Hf2BBi (space group P63/mmc, no. 194) by r2SCAN+rVV10 → formation energy -0.6 eV atom⁻¹
BaSn3O4 (space group P-62c, no. 190) by the study of doping limits (r2SCAN, against HSE06's band edges) → n-type doping limit below the CBM 0.52 eV, E_pin(p-type) − E_VBM 0.22 eV
pyrochlore Y2Ti2O7 (space group Fd-3m, no. 227), v_O[0], O-rich conditions by r²SCAN → E_form 5.5 eV
Pd15TiSe32 (space group P1, no. 1) by r²SCAN → cell volume per atom 21 Å³/atom
LaNi5Si2 (space group Immm, no. 71) by r²SCAN → formation energy -0.5 eV atom⁻¹
Fe14AlSi (space group P4/mmm, no. 123) by r²SCAN → D_calc 7.27 g/cm^3, ΔE vs. competing phases 71 meV atom⁻¹, crystal binding energy relative to isolated atoms 4.64 eV atom⁻¹, DOS at EF 0.48 per eV per atom
ZrNi4Ag (space group F-43m, no. 216) by r²SCAN → cell volume per atom 13 Å³/atom
Mg2Ni3P (space group R-3m) by r²SCAN → magnetic moment 0.0 μB per atom
Cr3B2 (space group P4/mbm) by r²SCAN → modulus of rigidity (G) 213 GPa, Young's modulus E 496 GPa
CeNi2Si3 (space group I4/mmm, no. 139) by PBEsol → magnetic moment 0.0 μB per atom
VCuAl2 (space group P4/mmm, no. 123), (102) slab by r2SCAN+rVV10 → surface formation energy 1.5 J/m2
Ti2CrB2 (space group P4/mbm, no. 127) by r²SCAN → B0 209 GPa
PrB12 (space group Fm-3m, no. 225) by r²SCAN → formation energy -0.2 eV atom⁻¹
ZnBe2Te3 (space group Cc, no. 9) by r²SCAN (remark: no self-trapped carrier was found) → STH binding energy 0.00 eV
AgZnInTe3 (space group Cm, no. 8) by HSE06+D3 → magnetic moment 0.0 μB per atom
Gd11Al20SbO48 (space group F222) by r²SCAN → cell volume per atom 11 Å³/atom